Computed values

## TiAl3 (space group I4/mmm), Co_Ti, chemical-potential range limited by precipitation of the pure elements or by vacancies forming spontaneously, without other compounds as competing phases
PBEsol on r²SCAN geometries results
remark: not checked against measurements
solution energy (Ti-rich, Co from bulk Co): 1.36 eV
solution energy (Al-rich, Co from bulk Co): -0.26 eV

## NiAl (space group Pm-3m), Mn on Ni's site
RPBE on r²SCAN geometries results
remark: not checked against measurements
solution energy (against bulk Mn and bulk Ni): 1.16 eV

## WC (space group P-6m2), Mn_i
optB86b-vdW on r²SCAN geometries results
remark: not checked against measurements
solution energy (against bulk Mn): 6.44 eV

## an extra Al atom in borosilicate glass with four B to 15 Si, charge 0, mean over cells' lowest sites
PBEsol on r²SCAN geometries results
remark: not checked against measurements; the glass is a bond-switching model
solution energy (against bulk Al): 2.27 eV
solution energy (against a free Al atom): -1.54 eV

## amorphous SiC:H dielectric whose H atomic fraction is 42% (represented by Si40C44H60), one CO2 molecule, at the minimum-energy site of one simulation cell, centre 2.15 Å from the closest atom of the guest-free glass, closest contact O···H = 2.11 Å
r²SCAN+rVV10 results
remark: not checked against measurements; the glass is a bond-switching model; for the intact gas, which may also react with the glass
solution energy (from the free gas, negative if bound): 0.12 eV
zero-point correction to the solution energy: 0.04 eV

## Mo3Al (space group Pm-3n), O trapped at a vacancy of Al, O next to 4 Mo, including the vacancy's formation, O taken from H2O with release of H2, removed Al referred to the pure element
PBEsol on rescaled r²SCAN geometries results
remark: not checked against measurements
solution energy (without zero-point energy): 4.55 eV
solution energy (with zero-point energy from r2SCAN): 4.33 eV

## TiN (space group Fm-3m), Fe_i
PBEsol on r²SCAN geometries results
remark: not checked against measurements
solution energy (against bulk Fe): 6.37 eV

## CuAl2 (space group I4/mcm), Sn on Cu's site
optB86b-vdW on r²SCAN geometries results
remark: not checked against measurements
solution energy (against bulk Sn and bulk Cu): 1.89 eV

## MoP (space group P-6m2), Co_i
r2SCAN results
remark: not checked against measurements
solution energy (against bulk Co): 2.58 eV

## TiB2 (space group P6/mmm), Ni_B, chemical-potential range limited by precipitation of the pure elements or by vacancies forming spontaneously, without other compounds as competing phases
r2SCAN results
remark: not checked against measurements; may not be converged with the cell's size
solution energy (Ti-rich, Ni from bulk Ni): 1.26 eV
solution energy (B-rich, Ni from bulk Ni): 2.95 eV

## Mg atom inserted into amorphous TaN, inserted into the largest voids, then relaxed, average over sites
RPBE on r²SCAN geometries results
remark: not checked against measurements; a learned potential made the glass; the glass settled further at some sites
solution energy (against bulk Mg): 0.47 eV

## amorphous SiO2 with one OH group per six Si atoms (Si36O75H6 model), one HF molecule, at the minimum-energy site of one simulation cell, centre 2.06 Å from the closest atom of the guest-free glass, closest contact H···O = 1.59 Å
r²SCAN+rVV10 results
remark: not checked against measurements; the glass is a bond-switching model
solution energy (from the free gas, negative if bound): -0.74 eV
zero-point correction to the solution energy: 0.08 eV

## Ni2Al3 (space group P-3m1), O_i, most stable site, O next to 4 Al, host Ni displaced off the lattice sites, O taken from O2 gas
RPBE on rescaled r²SCAN geometries results
remark: not checked against measurements
solution energy (without zero-point energy): -2.06 eV
solution energy (with zero-point energy from r2SCAN): -2.03 eV

## La atom inserted into amorphous TiO2, charge +3, Fermi level at the gap centre, ⟨lowest-energy site⟩ averaged over the simulation cells
r²SCAN+rVV10 on r²SCAN geometries results
remark: not checked against measurements; a learned potential made the glass
solution energy (against bulk La): -9.59 eV
solution energy (against a free La atom): -13.80 eV

## Ta (space group Im-3m), Co_i
optB86b-vdW on r²SCAN geometries results
remark: not checked against measurements
solution energy (against bulk Co): 2.53 eV

## Al atom inserted into amorphous WO3, charge +3, Fermi level at the gap centre, ⟨lowest-energy site⟩ averaged over the simulation cells
HSE06 on r²SCAN geometries results
remark: not checked against measurements; a learned potential made the glass
solution energy (against a free Al atom): -12.60 eV

## amorphous phase of Al2SiO5, one H2O molecule, at the minimum-energy site of one simulation cell, centre 2.22 Å from the closest atom of the guest-free glass, closest contact H···O = 1.71 Å
rev-vdW-DF2 on r²SCAN+rVV10 geometries results
remark: not checked against measurements; a learned potential made the glass; for the intact gas, which may also react with the glass
solution energy (from the free gas, negative if bound): -1.10 eV

## Si atom inserted into amorphous Ti37Al27C36, inserted into the largest voids, then relaxed, average over sites
PBEsol on r²SCAN geometries results
remark: not checked against measurements; a learned potential made the glass
solution energy (against bulk Si): -0.12 eV

## low-density non-crystalline SiO2, one N2 molecule, at the minimum-energy site of one simulation cell, centre 3.26 Å from the closest atom of the guest-free glass, closest contact N···O = 3.26 Å
rev-vdW-DF2 on r²SCAN+rVV10 geometries results
remark: not checked against measurements; the glass is a bond-switching model
solution energy (from the free gas, negative if bound): -0.25 eV

## amorphous Si28B24N54C8H10 cell representing SiBCN with 8 at.% H, one Ne atom, at the minimum-energy site of one simulation cell, centre 2.4 Å from the closest atom of the guest-free glass, closest contact Ne···H = 2.42 Å
r²SCAN on r²SCAN+rVV10 geometries results
remark: not checked against measurements; the glass is a bond-switching model
solution energy (from the free gas, negative if bound): -0.06 eV

## WN (space group Pm-3m), Mn_N, chemical-potential range limited by precipitation of the pure elements or by vacancies forming spontaneously, without other compounds as competing phases
PBEsol on r²SCAN geometries results
remark: not checked against measurements
solution energy (W-rich, Mn from bulk Mn): 0.64 eV
solution energy (N-rich, Mn from bulk Mn): 1.73 eV

## Ti2CN (space group I41/amd), Cu_Ti, atomically ordered alloy
RPBE on r²SCAN geometries results
remark: not checked against measurements
solution energy (against bulk Cu and bulk Ti): 5.10 eV

## Rh atom inserted into amorphous Ti35Al15N50, inserted into the largest voids, then relaxed, average over sites
PBEsol on r²SCAN geometries results
remark: not checked against measurements; a learned potential made the glass
solution energy (against bulk Rh): 0.68 eV

## TiSi2 (space group Cmcm), one O atom captured by the Si monovacancy, lowest-energy Si site, O coordinated by 1 Si and 2 Ti, vacancy formation energy included, O referenced to O2 gas and Si to the pure element
r2SCAN results
remark: not checked against measurements
solution energy (without zero-point energy): -1.17 eV
solution energy (with zero-point energy): -1.15 eV